compound, symmetry, functional, result
La2MnPd4As3, "P-4m2, No. 115", r2SCAN meta-GGA, occupation n_5d per La atom 2.1; occupied La 5d band center relative to the Fermi level -2.64 eV; occupation n_4f per La atom 0.2; occupied La 4f band center relative to the Fermi level -2.06 eV; occupation n_3d per Mn atom 5.4; occupied Mn 3d band center relative to the Fermi level -3.56 eV
Cu2PuO2(PO4)2, "C2/m, No. 12", r2SCAN+U, occupation n_3p per P atom 1.0; barycentre of the filled part of the P 3p band referenced to the valence band edge E_v -5.23 eV; occupation n_2p per O atom 4.8; barycentre of the filled part of the O 2p band referenced to the valence band edge E_v -3.06 eV
Ca3Ni2Zn2P4, "P-3m1, No. 164", r2SCAN meta-GGA, occupation n_3d per Ni atom 9.0; occupied Ni 3d band center relative to the Fermi level -1.58 eV; occupation n_3d per Zn atom 10; occupied Zn 3d band center relative to the Fermi level -7.33 eV; occupation n_3p per P atom 4.6; occupied P 3p band center relative to the Fermi level -3.01 eV
CsCdIrBr6, P312, r2SCAN+rVV10, occupation n_4p per Br atom 5.4; barycentre of the filled part of the Br 4p band referenced to the valence band edge E_v -2.46 eV
Zr5Ga2Bi, "I4/mcm, No. 140", r2SCAN meta-GGA, occupation n_6s per Bi atom 1.5; occupied Bi 6s band center relative to the Fermi level -11.75 eV; occupation n_6p per Bi atom 3.6; occupied Bi 6p band center relative to the Fermi level -3.46 eV
AgZnF6, "R-3, No. 148", r2SCAN meta-GGA, occupation n_4d per Ag atom 8.6; barycentre of the filled part of the Ag 4d band referenced to the valence band edge E_v -4.76 eV; occupation n_3d per Zn atom 9.8; barycentre of the filled part of the Zn 3d band referenced to the valence band edge E_v -3.98 eV; occupation n_2p per F atom 5.6; barycentre of the filled part of the F 2p band referenced to the valence band edge E_v -2.88 eV
HgCd2In2Br6, "P2/m, No. 10", r2SCAN+rVV10, occupation n_5d per Hg atom 9.9; occupied Hg 5d band center relative to the Fermi level -6.97 eV; occupation n_4d per Cd atom 10; occupied Cd 4d band center relative to the Fermi level -9.72 eV; occupation n_5s per In atom 1.6; occupied In 5s band center relative to the Fermi level -4.90 eV
C15H11CuN11, "P-1, No. 2", r2SCAN+rVV10, occupation n_3d per Cu atom 9.3; barycentre of the filled part of the Cu 3d band referenced to the valence band edge E_v -2.12 eV; occupation n_2p per C atom 2.5; barycentre of the filled part of the C 2p band referenced to the valence band edge E_v -5.50 eV; occupation n_2p per N atom 3.3; barycentre of the filled part of the N 2p band referenced to the valence band edge E_v -4.60 eV
Y2NiPt4Ga3, P-4m2, r2SCAN meta-GGA, occupation n_4s per Ga atom 1.2; occupied Ga 4s band center relative to the Fermi level -7.26 eV; occupation n_4p per Ga atom 2.3; occupied Ga 4p band center relative to the Fermi level -3.70 eV
TlZnInF6, Imma, r2SCAN meta-GGA, occupation n_6s per Tl atom 1.9; barycentre of the filled part of the Tl 6s band referenced to the valence band edge E_v -2.43 eV; occupation n_6p per Tl atom 0.3; barycentre of the filled part of the Tl 6p band referenced to the valence band edge E_v -2.70 eV; occupation n_3d per Zn atom 10; barycentre of the filled part of the Zn 3d band referenced to the valence band edge E_v -2.99 eV
ZnIn, Pm-3m, r2SCAN meta-GGA, occupation n_3d per Zn atom 10; occupied Zn 3d band center relative to the Fermi level -7.62 eV; occupation n_5s per In atom 1.5; occupied In 5s band center relative to the Fermi level -4.92 eV; occupation n_5p per In atom 2.4; occupied In 5p band center relative to the Fermi level -3.84 eV
Sc3Pd5In, "P63/mcm, No. 193", r2SCAN meta-GGA, occupation n_5p per In atom 2.4; occupied In 5p band center relative to the Fermi level -3.34 eV
LaMnF5, "C2/c, No. 15", r2SCAN+U, occupation n_5d per La atom 0.9; barycentre of the filled part of the La 5d band referenced to the valence band edge E_v -4.80 eV; occupation n_4f per La atom 0.2; barycentre of the filled part of the La 4f band referenced to the valence band edge E_v -4.09 eV; occupation n_3d per Mn atom 5.1; barycentre of the filled part of the Mn 3d band referenced to the valence band edge E_v -1.75 eV
Rh3Ga5, "P-1, No. 2", r2SCAN meta-GGA, occupation n_4d per Rh atom 8.4; occupied Rh 4d band center relative to the Fermi level -3.13 eV; occupation n_4s per Ga atom 1.0; occupied Ga 4s band center relative to the Fermi level -7.13 eV; occupation n_4p per Ga atom 2.0; occupied Ga 4p band center relative to the Fermi level -4.28 eV
LaPdPtIn2, "P4/nmm, No. 129", r2SCAN meta-GGA, occupation n_5d per La atom 1.9; occupied La 5d band center relative to the Fermi level -2.29 eV; occupation n_4f per La atom 0.2; occupied La 4f band center relative to the Fermi level -1.62 eV; occupation n_4d per Pd atom 9.3; occupied Pd 4d band center relative to the Fermi level -3.01 eV
Ni9InGa2, "P4/mmm, No. 123", r2SCAN meta-GGA, occupation n_3d per Ni atom 8.8; occupied Ni 3d band center relative to the Fermi level -1.90 eV; occupation n_5s per In atom 1.3; occupied In 5s band center relative to the Fermi level -6.75 eV; occupation n_5p per In atom 2.4; occupied In 5p band center relative to the Fermi level -4.12 eV
Y8CTe3Se3, "R-3m, No. 166", r2SCAN+rVV10, occupation n_4d per Y atom 2.2; occupation n_2p per C atom 3.3; occupied C 2p band center relative to the Fermi level -2.64 eV; occupation n_5s per Te atom 1.6; occupied Te 5s band center relative to the Fermi level -12.56 eV; occupation n_5p per Te atom 4.5
La3IrGa3Sn2, "P-62m, No. 189", r2SCAN meta-GGA, occupation n_5p per Sn atom 2.7; occupied Sn 5p band center relative to the Fermi level -2.12 eV
La3Pd4Al7, "C2/m, No. 12", r2SCAN meta-GGA, occupation n_3p per Al atom 2.1; occupied Al 3p band center relative to the Fermi level -2.92 eV
ordered Zr2Ga0.5Al0.5C, "P-6m2, No. 187", r2SCAN meta-GGA, occupation n_3p per Al atom 2.2; occupied Al 3p band center relative to the Fermi level -1.85 eV; occupation n_2p per C atom 3.3; occupied C 2p band center relative to the Fermi level -3.04 eV
ordered IrGa0.5Al0.5, "P4/mmm, No. 123", r2SCAN meta-GGA, occupation n_3p per Al atom 2.1; occupied Al 3p band center relative to the Fermi level -5.82 eV
Sc2ZrIn3, "P4/mmm, No. 123", r2SCAN meta-GGA, occupation n_3d per Sc atom 1.9; occupied Sc 3d band center relative to the Fermi level -1.40 eV; occupation n_4d per Zr atom 3.1; occupied Zr 4d band center relative to the Fermi level -1.55 eV; occupation n_5s per In atom 1.1; occupied In 5s band center relative to the Fermi level -5.99 eV
ordered GeSe0.75S0.25, "Pmn21, No. 31", r2SCAN meta-GGA, occupation n_4s per Ge atom 1.9; barycentre of the filled part of the Ge 4s band referenced to the valence band edge E_v -7.05 eV; occupation n_4p per Ge atom 1.9; occupation n_4p per Se atom 4.3; barycentre of the filled part of the Se 4p band referenced to the valence band edge E_v -3.39 eV; occupation n_3p per S atom 4.5
La3CoC4, C2/m, r2SCAN meta-GGA, occupation n_5d per La atom 2.0; occupied La 5d band center relative to the Fermi level -2.70 eV; occupation n_4f per La atom 0.2; occupied La 4f band center relative to the Fermi level -2.20 eV; occupation n_3d per Co atom 7.8; occupied Co 3d band center relative to the Fermi level -2.00 eV